Calculated properties

V_Al[0] (site 1 of 2) in ScGa3Al2N6 [Cm, No. 8] (periodic cell with 36 atoms) was studied in DFT (PBEsol), where its total spin moment m_s of the cell equals 3.001 Bohr magnetons and its largest atomic spin magnetic moment equals 0.486 Bohr magnetons.

A neutral Li vacancy (next to 1 Bi, 10 Li and 3 Sb) in Li6SbBi [R-3m] (under -0.5% of biaxial strain in the (0001) plane ({111} on the underlying cubic axes), 32-atom cell) was studied in DFT (PBEsol) (remark: doubtful), where its total spin moment m_s of the cell equals 0.202 Bohr magnetons and its largest atomic spin magnetic moment equals 0.017 Bohr magnetons.

Within DFT (PBE), a neutral Mg vacancy in MgCd2O3 [P-3m1] (24-atom cell) is found to have a total spin moment m_s of the cell of 2 Bohr magnetons and a largest atomic spin magnetic moment of 0.204 Bohr magnetons.

Within mBJ, Ge substituting for P in Al4P3N [P-43m] (1 in 12) (remark: doubtful) is found to have a total spin moment m_s of the cell of 1 Bohr magnetons.

Within DFT-LDA, O_Br in ordered CdCl1.5Br0.5 [P3m1, No. 156] (substitution level 1/4) is found to have a total spin moment m_s of the cell of 0.996 Bohr magnetons and a largest atomic spin magnetic moment of 0.621 Bohr magnetons.

V_Sn[0] in Li2SnN2 [P-3m1, No. 164] (periodic cell with 45 atoms) was studied in DFT (PBEsol), where its total spin moment m_s of the cell equals 3.975 Bohr magnetons and its largest atomic spin magnetic moment equals 0.375 Bohr magnetons.

A neutral native vanadium interstitial in α-Sr2VO4 [I4/mmm, No. 139] (periodic cell with 35 atoms) was studied in HSE03, where its total spin moment m_s of the cell equals 10 Bohr magnetons and its largest atomic spin magnetic moment equals 1.449 Bohr magnetons.

V_Mg[0] (next to 6 Br) in Mg2FeClBr5 [P3m1, No. 156] (periodic cell with 36 atoms) was studied in hybrid DFT (HSE06), where its total spin moment m_s of the cell equals 16.2 Bohr magnetons and its largest atomic spin magnetic moment equals 3.962 Bohr magnetons.

Within r2SCAN+rVV10, a neutral O vacancy (next to 2 Al) in Bi2CoAlO6 [Pmm2] (30-atom cell) (remark: not the ground state) is found to have a total spin moment m_s of the cell of 10 Bohr magnetons and a largest atomic spin magnetic moment of 2.796 Bohr magnetons.

Within DFT-LDA, P_Si (site 5 of 5) in ordered Sn0.25Ge0.125Si0.625 [R3m, No. 160] (substitution level 1/20) (remark: doubtful) is found to have a total spin moment m_s of the cell of 0.000 Bohr magnetons and a largest atomic spin magnetic moment of 0.000 Bohr magnetons.

Zr_Sr[0] in Sr2ZrSnO6 [I4/m, No. 87] (periodic cell with 30 atoms) was studied in DFT (PBE) (remark: doubtful: the moment doesn't fit the electron count, so bands are partly filled on this k-mesh), where its total spin moment m_s of the cell equals 1.212 Bohr magnetons and its largest atomic spin magnetic moment equals 0.594 Bohr magnetons.

Within PBE+D3(BJ), Na_Ba in ordered Ba0.5Ca0.5F2 [R-3m, No. 166] (substitution level 1/4) is found to have a total spin moment m_s of the cell of 0.998 Bohr magnetons and a largest atomic spin magnetic moment of 0.143 Bohr magnetons.

Within DFT (PBE), H_i[0] in TiSiC2 [P63mc, No. 186] (periodic cell with 32 atoms) (remark: doubtful) is found to have a total spin moment m_s of the cell of 0.209 Bohr magnetons and a largest atomic spin magnetic moment of 0.053 Bohr magnetons.

Within DFT (PBEsol), Si substituting for Al (site 1 of 2) in InGaAlP3 [P3m1] (1 in 6) (remark: doubtful) is found to have a total spin moment m_s of the cell of 0.375 Bohr magnetons and a largest atomic spin magnetic moment of 0.048 Bohr magnetons.

Within RPBE, V_Mn[0] in manganese(II) selenate (MnSeO4) [Cmcm, No. 63] (periodic cell with 36 atoms) (remark: not the ground state) is found to have a total spin moment m_s of the cell of 23 Bohr magnetons and a largest atomic spin magnetic moment of 4.242 Bohr magnetons.

A neutral H interstitial in SiO2 [P1] (24-atom cell) was studied in DFT (PBE), where its total spin moment m_s of the cell equals 1 Bohr magnetons and its largest atomic spin magnetic moment equals 0.886 Bohr magnetons.

Within DFT-LDA, Pb substituting for In in β-InSe [P63/mmc] (6.25% Pb) (remark: doubtful: the moment doesn't fit the electron count, so bands are partly filled on this k-mesh) is found to have a total spin moment m_s of the cell of 0.538 Bohr magnetons and a largest atomic spin magnetic moment of 0.108 Bohr magnetons.

B_i[0] in dichromium trisulfide (Cr2S3) [R-3, No. 148] (periodic cell with 30 atoms) was studied in DFT (PBEsol) (remark: doubtful: the moment doesn't fit the electron count, so bands are partly filled on this k-mesh), where its total spin moment m_s of the cell equals 1.178 Bohr magnetons and its largest atomic spin magnetic moment equals 2.437 Bohr magnetons.

V_Mg[0] in ordered Mg0.5Zn0.5GeO3 [R3, No. 146] (periodic cell with 40 atoms) was studied in DFT (PBEsol), where its total spin moment m_s of the cell equals 2 Bohr magnetons and its largest atomic spin magnetic moment equals 0.152 Bohr magnetons.

Within DFT (PBEsol), V_Co[0] in cobalt(II) aluminate (CoAl2O4) [Fd-3m, No. 227] (periodic cell with 28 atoms) is found to have a total spin moment m_s of the cell of 3.004 Bohr magnetons and a largest atomic spin magnetic moment of 2.799 Bohr magnetons.

Within PBEsol+U, Fe_i[0] in barium monoferrite (BaFe2S4) [I4/m, No. 87] (periodic cell with 28 atoms) is found to have a total spin moment m_s of the cell of 2.006 Bohr magnetons and a largest atomic spin magnetic moment of 3.530 Bohr magnetons.

Within r2SCAN+rVV10, Zn_Li in LiSrTiH6 [F-43m, No. 216] (substitution level 1/4) is found to have a total spin moment m_s of the cell of 5 Bohr magnetons and a largest atomic spin magnetic moment of 0.669 Bohr magnetons.

Within DFT (r2SCAN), Nb_Y[0] (site 2 of 2) in ordered YTa0.5Nb0.5O4 [C2, No. 5] (periodic cell with 24 atoms) is found to have a total spin moment m_s of the cell of 1.999 Bohr magnetons and a largest atomic spin magnetic moment of 1.442 Bohr magnetons.

A neutral Al vacancy in Al3InN4 [P-43m] (32-atom cell) was studied in DFT (PBE), where its total spin moment m_s of the cell equals 3.001 Bohr magnetons and its largest atomic spin magnetic moment equals 0.406 Bohr magnetons.

Within DFT (PBEsol), V_F[0] in rhodium(III) fluoride (RhF3) [R-3c, No. 167] (periodic cell with 32 atoms) (remark: doubtful: the moment doesn't fit the electron count, so bands are partly filled on this k-mesh) is found to have a total spin moment m_s of the cell of 0.890 Bohr magnetons and a largest atomic spin magnetic moment of 0.279 Bohr magnetons.

Lu_Ca in CaPdF6 [R-3, No. 148] (substitution level 1/4) was studied in DFT (PBEsol), where its total spin moment m_s of the cell equals 1 Bohr magnetons and its largest atomic spin magnetic moment equals 0.212 Bohr magnetons.

Within DFT (PBE), V_Ga[0] in gallium monophosphide (GaP) (periodic cell with 32 atoms) (remark: doubtful: the moment doesn't fit the electron count, so bands are partly filled on this k-mesh) is found to have a total spin moment m_s of the cell of 1.883 Bohr magnetons and a largest atomic spin magnetic moment of 0.172 Bohr magnetons.

Ga_Si in ordered Sn0.25Si0.75C [P-43m, No. 215] (substitution level 1/12) was studied in DFT (r2SCAN) (remark: doubtful), where its total spin moment m_s of the cell equals 0.375 Bohr magnetons and its largest atomic spin magnetic moment equals 0.029 Bohr magnetons.

Within vdW-DF2, Mo_Ta in tantalum(V) oxide (Ta2O5) [Cmmm, No. 65] (substitution level 1/8) is found to have a total spin moment m_s of the cell of 1 Bohr magnetons and a largest atomic spin magnetic moment of 0.718 Bohr magnetons.

As_Se in SnSSe [P63mc, No. 186] (at a (0001) biaxial strain of +0.75% (ordered structure's axes), site fraction 1/8) was studied in r2SCAN+D3(BJ) (remark: doubtful: the moment doesn't fit the electron count, so bands are partly filled on this k-mesh), where its total spin moment m_s of the cell equals 0.843 Bohr magnetons and its largest atomic spin magnetic moment equals 0.179 Bohr magnetons.

Pb substituting for Al in In3AlO6 [R3] (1 in 4) was studied in DFT (PBE) (remark: doubtful), where its total spin moment m_s of the cell equals 0.480 Bohr magnetons and its largest atomic spin magnetic moment equals 0.103 Bohr magnetons.

Ti substituting for Sc in ScAl3O6 [R3] (1 in 4) was studied in DFT (PBEsol), where its total spin moment m_s of the cell equals 0.999 Bohr magnetons and its largest atomic spin magnetic moment equals 0.856 Bohr magnetons.